Simulation summary

| Crystal | System | Theory | Y-O Wiberg bond order (bond to the leaving group) | Intrinsic atomic orbital charge on the central Y [e] | Intrinsic atomic orbital charge on the leaving O [e] |
|---|---|---|---|---|---|
| third intermediate in the aqueous cleavage of the Y-O bond of Y(OH)2(H2O)-OY(OH)2(H2O) (a cluster model of Y2O3) by H3PO4 | 3 further explicit waters, etchant at 1 mol/L, a path on which the metal first binds the new group; at this point: with the bond whole and a new group other than water on the metal | ωB97M-V/SMD//B3LYP-D4 | 0.46 | 1.45 | -0.82 |
| fourth transition state in the aqueous cleavage of the Y-O bond of Y(OH)2(H2O)-OSi(OH)3 (a cluster model of a silicate of Y) by H2O2 (keeping its O-O bond) | 3 further explicit waters, etchant at 1 mol/L, a path on which the metal first binds the new group; at this point: Y-O breaks | ωB97M-V/SMD//B3LYP-D4 | 0.07 | 1.47 | -0.87 |
| first intermediate on the reaction path for Y–O cleavage by HF2⁻(aq) in Y2O3 modeled as the Y(OH)F(H2O)-OY(OH)2(H2O) cluster | 3 further explicit waters, etchant at 1 mol/L, a path on which the metal first binds the new group; at this point: with the bond whole and a new group other than water on the metal | ωB97M-V/SMD//B3LYP-D4 | 0.41 | 1.44 | -0.85 |
| second intermediate state on the reaction path for Y–O bond rupture by HF in water-solvated YF2(H2O)-OY(OH)2(H2O) (cluster model for Y2O3) | 3 further explicit waters, etchant at 1 mol/L, a path on which the metal first binds the new group; at this point: with the bond whole and a new group other than water on the metal | ωB97M-V/SMD//B3LYP-D4 | 0.22 | 1.53 | -0.68 |